PBEsol gives Mn4Ni3Pd (I4/mmm) an enthalpy of mixing ΔH_mix from the P4/mmm end members MnPd and MnNi of 44.66 meV atom⁻¹.